DFT results

Within r²SCAN ΔSCF on r²SCAN+rVV10 geometries, a surface Ir atom (bonded to 9 Ir, and to F of the adsorbate; 1.2 Å below the adsorbate-free surface's top heavy atom; one of 2 alike) beside intact adsorbed TaF5 on Ir(111) with one fcc-bound O atom per four top-layer Ir atoms (2×2 periodicity) (adsorbate coverage of 0.98 per nm²) (remark: its lab check passed, but had no case like this; a bond of the surface opens) is found to have an Ir 4f7/2 core-level binding energy (CLBE, Fermi-level reference, aligned to one measured peak) of 60.55 eV, an Ir 4f7/2 core-level shift with respect to the substrate line of -0.26 eV, an initial-state contribution to the Ir 4f7/2 core-level shift relative to the substrate peak of -0.26 eV and a final-state component of the Ir 4f7/2 CLS (referenced to the substrate line) of 0.00 eV.